| Compound | System | Functional | Remark | Log10 of the uptake rate on W(110) over that on ZrO2 (150 °C) |
|---|---|---|---|---|
| bare W(110) against ZrO$_2$($\bar{1}$11) (monoclinic, hydroxylated, 4.5 bridging OH per nm²) | initial uptake of tetrakis(dimethylamido)hafnium after the inhibitor trimethoxy(propyl)silane (100 Pa; a full layer wherever it stays), at 10 Pa precursor | transition-state theory on optB88-vdW//r2SCAN+rVV10 (no better than guessing on published processes) | r2SCAN+rVV10 missed its lab check on sticking probabilities; first steps on ideal surfaces, not a film's selectivity; this approach missed its lab check on selectivity; uptake on ZrO2 may be too low | 35.0 |